monoclinic As2Se3 (diarsenic triselenide) (C2/m, monoclinic), palladium incorporated on the arsenic sublattice (Pd_As) (6-fold site), 1 of 12 replaced | rVV10 | substitution energy: 0.0 eV
monoclinic Ru5Y6Mg (C2/m, monoclinic), silver incorporated on the ruthenium sublattice (Ag_Ru) (site 3 of 3), 1 of 10 replaced | PBEsol | substitution energy: -0.5 eV
chalcopyrite magnesium silicon arsenide, antimony incorporated on the magnesium sublattice (Sb_Mg), 1 of 16 replaced | MS-B86bl (remark: doubtful: it includes the strain energy of another functional's geometry) | substitution energy: 3.1 eV
monoclinic In5P3As2 (C2/m, monoclinic), germanium incorporated on the phosphorus sublattice (Ge_P) (site 2 of 2), 1 of 9 replaced | r²SCAN | substitution energy: 0.9 eV
monoclinic SnInAu (Cm, monoclinic), cadmium incorporated on the indium sublattice (Cd_In) (site 2 of 4), 1 of 12 replaced | LDA (remark: doubtful: it includes the strain energy of another functional's geometry) | substitution energy: 0.1 eV
hexagonal SnTi4PN2 (P-6m2, hexagonal), niobium incorporated on the titanium sublattice (Nb_Ti) (site 2 of 2), 1 of 16 replaced | r²SCAN+rVV10 | substitution energy: 1.1 eV
cubic PdLaSi (P2_13, cubic), yttrium incorporated on the lanthanum sublattice (Y_La), 1 of 8 replaced | SevenNet-l3i5 (machine-learned potential) | substitution energy: 0.2 eV
monoclinic Zn4Cd4S7Te (Pm, monoclinic), aluminum incorporated on the zinc sublattice (Al_Zn) (site 1 of 4), 1 of 8 replaced | r²SCAN+D3(BJ)+SOC (remark: doubtful: it includes the strain energy of another functional's geometry) | substitution energy: 0.7 eV
rhombohedral VZr2Hf2N5 (R-3m, rhombohedral), oxygen incorporated on the nitrogen sublattice (O_N) (next to 3 Hf and 3 Zr), 1 of 20 replaced | PBEsol (remark: doubtful: the cells may differ in a second way, such as a distortion that only some of them made, so their differences needn't come from the stated change) | substitution energy: -1.4 eV
PtCu3 (Pm-3m), Sn substituting for Pt, 1 in 8 | PET-OMat-S (machine-learned potential) | substitution energy: 0.5 eV
hexagonal In5Ba3 (P6_3/mmc, hexagonal), zinc incorporated on the indium sublattice (Zn_In) (3-fold site), 1 of 20 replaced | MACE-MPA-0 (machine-learned potential) | substitution energy: 0.5 eV
tetragonal IrO2 (iridium(IV) oxide) (P4_2/mnm, tetragonal), phosphorus incorporated on the iridium sublattice (P_Ir), 1 of 8 replaced | MS2 (remark: doubtful: it includes the strain energy of another functional's geometry) | substitution energy: -2.1 eV